Computed values

Formula & Case & Functional & Quadrupole coupling eQVzz/h of ¹⁷O [MHz] & Net spin on the atom (in its Voronoi cell) [electrons] \\
\hline
alpha-quartz silicon dioxide & (V$_{\mathrm{O}}$ + V$_{\mathrm{Si}}$) complex, charge -1, spin 1/2, about C1 symmetry, nucleus: O with 1 Si at 1.59 Å, with the most spin & r2SCAN on HSE06 geometries & -7.49 & 0.482 \\